{"compound": "Cs2BeH4", "space_group": "Pnma", "method": "DFT (r2SCAN)", "nearest neighbours (Be–H) [Å]": 1.46, "nearest neighbours (Cs–H) [Å]": 3.04}
{"compound": "RbCrGe2Cl8", "space_group": "P-3", "method": "r2SCAN+U+rVV10", "nearest neighbours (Ge–Cl) [Å]": 2.26, "nearest neighbours (Cr–Cl) [Å]": 2.35, "nearest neighbours (Rb–Cl) [Å]": 3.36}
{"compound": "FePt2Au", "space_group": "#123", "method": "DFT (r2SCAN)", "nearest neighbours (Fe–Pt) [Å]": 2.62, "nearest neighbours (Au–Au) [Å]": 2.85}
{"compound": "BiInRuO6", "space_group": "P-31c", "method": "DFT (r2SCAN)", "nearest neighbours (Ru–O) [Å]": 1.94, "nearest neighbours (In–O) [Å]": 2.14, "nearest neighbours (Bi–O) [Å]": 2.29}
{"compound": "Fe5Si3", "space_group": "#140", "method": "DFT (r2SCAN)", "nearest neighbours (Fe–Fe) [Å]": 2.30, "nearest neighbours (Si–Si) [Å]": 2.30, "nearest neighbours (Fe–Si) [Å]": 2.36}
{"compound": "La3RuAl3Sn2", "space_group": "#189", "method": "DFT (r2SCAN)", "nearest neighbours (Al–Al) [Å]": 2.73, "nearest neighbours (Ru–Al) [Å]": 2.78, "nearest neighbours (La–Ru) [Å]": 2.92, "nearest neighbours (Al–Sn) [Å]": 3.08}
{"compound": "Ti2O (dititanium monoxide)", "space_group": "#63", "method": "DFT (r2SCAN)", "nearest neighbours (Ti–O) [Å]": 2.07}
{"compound": "Na2CaHgSb2", "space_group": "#26", "method": "r2SCAN+rVV10", "nearest neighbours (Hg–Sb) [Å]": 2.86, "nearest neighbours (Na–Sb) [Å]": 3.07, "nearest neighbours (Ca–Sb) [Å]": 3.17}
{"compound": "Fe3Pd6Al", "space_group": "P21/m", "method": "DFT (r2SCAN)", "nearest neighbours (Fe–Pd) [Å]": 2.57, "nearest neighbours (Pd–Al) [Å]": 2.59, "nearest neighbours (Pd–Pd) [Å]": 2.67}
{"compound": "ZnMnAsO6", "space_group": "P-31c", "method": "r2SCAN+U", "nearest neighbours (As–O) [Å]": 1.83, "nearest neighbours (Mn–O) [Å]": 1.88, "nearest neighbours (Zn–O) [Å]": 2.10}
{"compound": "BaAu4Si", "space_group": "#63", "method": "DFT (r2SCAN)", "nearest neighbours (Au–Si) [Å]": 2.52, "nearest neighbours (Ba–Au) [Å]": 3.21}
{"compound": "Na3AgPu2S6", "space_group": "#12", "method": "DFT (r2SCAN)", "nearest neighbours (Pu–S) [Å]": 2.69, "nearest neighbours (Na–S) [Å]": 2.81, "nearest neighbours (Ag–S) [Å]": 2.84}
{"compound": "NbP2O7", "space_group": "Pca21", "method": "DFT (r2SCAN)", "nearest neighbours (P–O) [Å]": 1.50, "nearest neighbours (Nb–O) [Å]": 1.97}
{"compound": "Co2Ni2Pt3", "space_group": "C2/m", "method": "DFT (r2SCAN)", "nearest neighbours (Co–Co) [Å]": 2.39, "nearest neighbours (Co–Ni) [Å]": 2.40, "nearest neighbours (Co–Pt) [Å]": 2.60, "nearest neighbours (Ni–Pt) [Å]": 2.61}
{"compound": "Sc4MgIn3", "space_group": "#51", "method": "DFT (r2SCAN)", "nearest neighbours (Sc–In) [Å]": 3.10, "nearest neighbours (Sc–Mg) [Å]": 3.12}
{"compound": "ScAu2Zn4", "space_group": "#136", "method": "DFT (r2SCAN)", "nearest neighbours (Au–Zn) [Å]": 2.57, "nearest neighbours (Sc–Au) [Å]": 2.95}
{"compound": "Fr2CrH4F10", "space_group": "#14", "method": "r2SCAN+U", "nearest neighbours (H–F) [Å]": 0.96, "nearest neighbours (Cr–F) [Å]": 1.80, "nearest neighbours (Fr–F) [Å]": 3.16}
{"compound": "Ba2AgIn4Al3", "space_group": "P-4m2", "method": "DFT (r2SCAN)", "nearest neighbours (In–Al) [Å]": 2.77, "nearest neighbours (Ag–In) [Å]": 2.82, "nearest neighbours (Ba–Al) [Å]": 3.63}
{"compound": "LaRhPO", "space_group": "P4/nmm", "method": "DFT (r2SCAN)", "nearest neighbours (Rh–P) [Å]": 2.35, "nearest neighbours (La–O) [Å]": 2.37}
{"compound": "Ti4AuGaN2", "space_group": "#187", "method": "DFT (r2SCAN)", "nearest neighbours (Ti–N) [Å]": 2.07, "nearest neighbours (Ti–Ga) [Å]": 2.77, "nearest neighbours (Ti–Au) [Å]": 2.84}
{"compound": "FeZn8", "space_group": "#71", "method": "DFT (r2SCAN)", "nearest neighbours (Fe–Zn) [Å]": 2.59, "nearest neighbours (Zn–Zn) [Å]": 2.61}
{"compound": "Y3Zn2Ga", "space_group": "#164", "method": "DFT (r2SCAN)", "nearest neighbours (Y–Zn) [Å]": 3.01, "nearest neighbours (Y–Ga) [Å]": 3.09}
{"compound": "Rb2LiCuCl6", "space_group": "#225", "method": "DFT (r2SCAN)", "nearest neighbours (Cu–Cl) [Å]": 2.36, "nearest neighbours (Li–Cl) [Å]": 2.57, "nearest neighbours (Rb–Cl) [Å]": 3.49}
{"compound": "LiScPo2", "space_group": "#164", "method": "r2SCAN+rVV10", "nearest neighbours (Sc–Po) [Å]": 3.02, "nearest neighbours (Li–Po) [Å]": 3.03}
{"compound": "Sr3TiNb4O15", "space_group": "Pc", "method": "DFT (r2SCAN)", "nearest neighbours (Nb–O) [Å]": 1.84, "nearest neighbours (Ti–O) [Å]": 1.85, "nearest neighbours (Sr–O) [Å]": 2.57}
{"compound": "MnFeB2", "space_group": "#26", "method": "DFT (r2SCAN)", "nearest neighbours (B–B) [Å]": 1.78, "nearest neighbours (Fe–B) [Å]": 2.16, "nearest neighbours (Mn–B) [Å]": 2.17}
{"compound": "La5Sc", "space_group": "#189", "method": "DFT (r2SCAN)", "nearest neighbours (La–La) [Å]": 3.41, "nearest neighbours (La–Sc) [Å]": 3.54}
{"compound": "TlSbSe2", "space_group": "#11", "method": "r2SCAN+rVV10", "nearest neighbours (Sb–Se) [Å]": 2.59, "nearest neighbours (Tl–Se) [Å]": 3.02}
{"compound": "Y5NiCu4", "space_group": "#123", "method": "DFT (r2SCAN)", "nearest neighbours (Y–Ni) [Å]": 2.94, "nearest neighbours (Y–Cu) [Å]": 2.98}
{"compound": "Sr2LuCrO6", "space_group": "#12", "method": "r2SCAN+U", "nearest neighbours (Cr–O) [Å]": 1.81, "nearest neighbours (Lu–O) [Å]": 2.16, "nearest neighbours (Sr–O) [Å]": 2.56}
{"compound": "In2TaCl6", "space_group": "I4/mmm", "method": "r2SCAN+rVV10", "nearest neighbours (Ta–Cl) [Å]": 2.36, "nearest neighbours (In–Cl) [Å]": 3.42}
{"compound": "Ca2CdTeO6", "space_group": "#14", "method": "DFT (r2SCAN)", "nearest neighbours (Te–O) [Å]": 1.93, "nearest neighbours (Cd–O) [Å]": 2.25, "nearest neighbours (Ca–O) [Å]": 2.32}